Simulation summary

Task: estimate the r2SCAN result for CaZn2N2 in P-3m1.
Answer: cell volume per atom 12.3 Å³ per atom

Task: estimate the LDA result for ZnAlBTe4 in I-4.
Answer: average electron effective mass 0.25 mₑ